Calculations on fergusonite LuNbO<sub>4</sub> with DFT-PBEsol yield a theoretical maximum bandgap in the neighbourhood of the Fermi energy of 3.561 eV and a theoretical energy gap between occupied and unoccupied states of 3.561 eV.
With DFT-PBEsol, we obtain for Mg<sub>2</sub>CdSe<sub>3</sub> (Cc) a m<sub>e</sub>* of 0.16 m_e.
With rev-vdW-DF2, we obtain for a neutral vacancy on the indium sublattice (V<sub>In</sub>) (next to 12 Rh) in Rh<sub>7</sub>In<sub>3</sub> (P-1) (30-atom cell, In-rich) (remark: doubtful: it includes the strain energy of another functional's geometry) a formation energy of 2.9 eV.
With DFT-r2SCAN, we obtain for the ZrAgZn<sub>2</sub>(110) surface (Fm-3m) (4.5 Å film) a work function φ of 4.1 eV.
With DFT-HSE06, we obtain for the Zr<sub>2</sub>ZnN(11-20) surface (R-3m) (9.8 Å film) (remark: doubtful: it includes the strain energy of another functional's geometry) a surface formation energy of 1.9 J/m².
With SevenNet-l3i5 (machine-learned potential), we obtain for Sr3Cu3Zn8 (Immm) a K<sub>0</sub> of 46 GPa.
With HISS, we obtain for a neutral native calcium interstitial (Ca<sub>i</sub>) in CaPt<sub>3</sub>B (P-31m) (30-atom cell) a DOS near E<sub>F</sub> (about ±0.4 eV) of 0.246 states/eV per atom.
With DFT-HSE06, we obtain for a neutral vacancy on the tin sublattice (V<sub>Sn</sub>) (site 1 of 2) in CuGaSn<sub>3</sub>O<sub>8</sub> (Cm) (26-atom cell, from the pure elements) (remark: doubtful: it includes the strain energy of another functional's geometry) a formation energy of 6.6 eV.
Calculations on a neutral vacancy on the niobium sublattice (V<sub>Nb</sub>) (site 1 of 2) in Nb<sub>4</sub>ZnAlC<sub>2</sub> (P-6m2) (32-atom cell) with DFT-HSE06 yield a DOS near E<sub>F</sub> (about ±0.4 eV) of 0.324 states/eV per atom.
Calculations on Mg<sub>3</sub>Zn<sub>8</sub>Al (R3m) with DFT-r2SCAN yield a lattice parameter a of 5.130 Å and a cell length c of 25.01 Å.
With DFT-HSE06, we obtain for Hf6InN (R-3) a DOS near E<sub>F</sub> (about ±0.4 eV) of 0.528 states/eV per atom.
Calculations on a neutral vacancy on the aluminum sublattice (V<sub>Al</sub>) in CaPt<sub>2</sub>AlGe (P4/nmm) (30-atom cell, from the pure elements) with DFT-r2SCAN yield a formation energy of 2.5 eV.
With DFT-HSE06, we obtain for a nanosheet of SnZnSSe (P3m1) (3 layers) (remark: doubtful) a CBM depth below vacuum of 3.8 eV.
With DFT (LDA), we obtain for the (0001) surface of VPd3 (P63/mmc) (8.8 Å film) a work function φ of 5.2 eV.
Calculations on a nanosheet of Pb<sub>3</sub>CdSSe<sub>3</sub> (Imm2) (1 layer) with DFT-HSE06 (remark: doubtful) yield an IP of 4.9 eV.
Calculations on ordered In<sub>0.4</sub>Ga<sub>0.6</sub>Sb (I-4m2) with DFT-HSE06 yield a theoretical smallest valence-to-conduction band gap at the same k-point of 0.416 eV. Experimentally, In0.4Ga0.6Sb (alloy, F-43m) has a band gap of 0.4 eV (polycrystal, 300 K, electrical and optical).